DFT results

Ti3W2Al11 (P4mm), -1.6% uniaxial strain along [110]
functional: DFT (PBEsol)
lattice constant a: 3.812 Å
lattice constant c: 16.55 Å
density: 5.581 g/cm³
mean distance to the nearest neighbour: 2.674 Å
shortest distance from Al to its first shell of neighbours: 2.673 Å
longest distance from Al to its first shell of neighbours: 2.873 Å

Nb3Al5 (Pmmm)
functional: PET-OMAD-S (machine-learned potential)
remark: without LO-TO splitting
top optical phonon: 362 cm⁻¹